Formula & Symmetry & System & Method & Result \\
\hline
Hf₂TiTe₆ & P3̄m1 & - & vdW-DF2 & density of states within about 0.2 eV of the Fermi level 0.367 states/eV per atom \\
HfTaN & P3m1 & - & DFT-HSE06 & density of states within about 0.2 eV of the Fermi level 0.190 states/eV per atom; mean Fermi velocity 5.606 10⁵ m/s \\
PdAuAgSn & I4̄m2 & - & optPBE-vdW & density of states within about 0.2 eV of the Fermi level 0.418 states/eV per atom; mean Fermi velocity 7.781 10⁵ m/s \\
MnPt₂Ga & Fm3̄m & - & DFT (LDA) & density of states within about 0.2 eV of the Fermi level 0.565 states/eV per atom; mean Fermi velocity 5.329 10⁵ m/s; spin polarisation near the Fermi level -23.35 %; largest spin moment on one atom 3.501 μB \\
MnFeO₃ & R3 & - & PBEsol+SOC & density of states within about 0.2 eV of the Fermi level 0.699 states/eV per atom; largest spin moment on one atom 3.455 μB; largest orbital moment on one atom, in size 0.045 μB \\
Heusler NbRu₂Al & - & -1.6% axial strain in the [001] direction & r2SCAN+SOC & density of states within about 0.2 eV of the Fermi level 0.046 states/eV per atom; energy relative to the unstrained cell 4.360 meV/atom; uniaxial stress, positive in tension -6.056 GPa \\
Nb4Au & Fmmm & - & MS-PBEl & density of states within about 0.2 eV of the Fermi level 0.880 states/eV per atom \\
TiVGe & P4/nmm & +2.4% shear strain between [001] and [110] & SG4 & density of states within about 0.2 eV of the Fermi level 0.544 states/eV per atom; energy relative to the unstrained cell 2.450 meV/atom; shear stress 2.216 GPa \\